Task: estimate the r²SCAN result for TlY3O6 (R-3).
Answer: mean Bader basin volume (Tl) 15.9 Å³, mean Bader basin volume (Y) 13.1 Å³ and mean Bader basin volume (O) 15.8 Å³

Q: What does r²SCAN give for Ga2 La8 Sn1 (C2/m, no. 12)?
A: The mean Bader basin volume (La) is 29.7 Å³, the mean Bader basin volume (Ga) is 31.1 Å³ and the mean Bader basin volume (Sn) is 42.7 Å³.

Task: estimate the r²SCAN result for Gd1 Pt2 Si2 (P4/nmm, no. 129).
Answer: mean Bader basin volume (Gd) 16.6 Å³, mean Bader basin volume (Pt) 23.4 Å³ and mean Bader basin volume (Si) 11.6 Å³

Q: What does r²SCAN give for Ba2Pd3Ga (Cmcm)?
A: The mean Bader basin volume (Ba) is 28.6 Å³, the mean Bader basin volume (Pd) is 27.7 Å³ and the mean Bader basin volume (Ga) is 17.4 Å³.

Q: What does r2SCAN+U+rVV10 give for Cs2MnAuBr6 (I4/mmm)?
A: The mean Bader basin volume (Cs) is 37.9 Å³, the mean Bader basin volume (Mn) is 12.0 Å³, the mean Bader basin volume (Au) is 21.1 Å³ and the mean Bader basin volume (Br) is 35.0 Å³.

Q: What does r²SCAN give for Ba2 F2 Fe2 O1 Se2 (I4/mmm, no. 139)?
A: The mean Bader basin volume (Ba) is 23.8 Å³, the mean Bader basin volume (Fe) is 11.2 Å³, the mean Bader basin volume (O) is 13.2 Å³, the mean Bader basin volume (Se) is 29.9 Å³ and the mean Bader basin volume (F) is 14.5 Å³.

Task: estimate the r²SCAN result for Co1 Ga5 Mg1 (P4/mmm, no. 123).
Answer: mean Bader basin volume (Mg) 5.8 Å³, mean Bader basin volume (Co) 13.9 Å³ and mean Bader basin volume (Ga) 18.4 Å³

Task: estimate the r²SCAN result for Ge1 Mg1 Sc1 (Pnma, no. 62).
Answer: mean Bader basin volume (Sc) 13.3 Å³, mean Bader basin volume (Mg) 6.7 Å³ and mean Bader basin volume (Ge) 38.6 Å³